Simulation summary

When the Pd-Ni-Al compound PdNi2Al (space group P4/mmm, #123) (at 7.5 GPa) is calculated with r²SCAN+SOC, the magnetization M is 0.20 μ_B/atom.

When barium ruthenium gallium oxide (Ba2RuGaO6) (space group Fm-3m, #225) is calculated with rSCAN (remark: not the ground state), the magnetization M is 0.30 μ_B/atom.